crystal; system; theory; remark; nuclear quadrupole coupling constant C_Q of ¹⁷O [MHz]
non-crystalline InGaZnO4 formed by cooling at 3 kelvin per picosecond; "O atom (bonded to 2 In, 1 Ga and 1 Zn; 3.20 Å from the defect) at interstitial H (charge -1; as H on metal; nearest metals In at 1.9 Å, Zn at 1.9 Å, Zn at 2.5 Å, In at 3.2 Å and In at 3.3 Å)"; LAK on r²SCAN geometries; "such values missed their lab check; a learned potential made the glass; usually not the lowest form at this charge; includes a lasting rearrangement of the glass"; 1.18